{"compound": "MoTa5", "space_group": "Cmmm, No. 65", "system": "under 4 GPa", "method": "PBEsol", "calculated band gap [eV]": 0.00}